orthorhombic ScPt2Si(010) slab (space group Cmcm), thickness t = 9.8 Å
functional: PBEsol
density of states within about 0.2 eV of the Fermi level: 0.326 states/eV per atom

trigonal RuNi(11-20) slab (space group P3m1), thickness t = 5.3 Å
functional: HISS
remark: doubtful: it includes the strain energy of another functional's geometry
surface energy: 1.14 J/m2